First-principles data

the gas-phase reaction Al(iPr-amd)3 + H2O → Al(OH)(iPr-amd)2 + HiPr-amd (iPr-amd: N,N'-diisopropylacetamidinato) was studied in transition-state theory on r2SCAN-D4//PBE0-D3(BJ) (remark: not checked against measurements; the barrier from the reactants' complex may be much higher), where its decadic logarithm of the rate per molecule (s⁻¹) at T = 200 °C with 100 Pa of the co-reactant equals -2.8, its decadic logarithm of the rate per molecule (s⁻¹) at T = 300 °C with 100 Pa of the co-reactant equals -1.9 and its decadic logarithm of the rate per molecule (s⁻¹) at T = 400 °C with 100 Pa of the co-reactant equals -1.3.
the gas-phase reaction Rh(iPr-amd)(chd) + H2 → RhH(chd) + HiPr-amd (chd: 1,3-cyclohexadiene, iPr-amd: N,N'-diisopropylacetamidinato) was studied in transition-state theory on CCSD(T)//PBE0-D3(BJ) (remark: not checked against measurements; the saddle lies below the separated products; oxidative addition wasn't searched), where its decadic logarithm of the rate per molecule (s⁻¹) at T = 400 °C with 100 Pa of the co-reactant equals -1.5.